DFT results

[DFT-PBE] Sc3In2GaN6 (C2/m): ScGaN2–ScInN2 mixing energy (P4/mmm endmembers as reference) = 3.189 meV per atom, hole effective mass (harmonic mean over directions) = 0.617 m_0